First-principles data

Calculations on HfNbC2 (hafnium niobium carbide) (P4/mmm) (cell parameters taken from TaNbC2) with DFT (PBE) yield an electronic density of states near the Fermi level (within about 0.2 eV) of 0.288 states/eV per atom, a mean Fermi velocity ⟨v_F⟩ of 7.159 10⁵ m/s, a shear modulus (VRH average) of 231.9 GPa, a modulus of elasticity (Hill average) of 567.1 GPa, a single-crystal elastic constant C11 of 631.2 GPa and a single-crystal elastic constant C12 of 255.9 GPa.